* trigonal CH in P-3m1: HISS computed electronic band gap at the HISS level 5.06 eV, computed smallest vertical gap relative to the band gap Eg, both from HISS 0.00 eV